Calculated properties

compound & space group & functional & net magnetization [μB/atom] \\
\hline
In$_{4}$As$_{3}$P & #215 & r²SCAN & 0.00 \\
FeCoNi$_{2}$ & #123 & r²SCAN & 1.50 \\